Q: What does HSE06 give for monoclinic SnSi₂S₆ (C2/c)?
A: The computed bandgap energy is 2.7 eV.

Task: estimate the HSE06 result for CoMoTeO6 (P21212).
Answer: computed bandgap energy 3.5 eV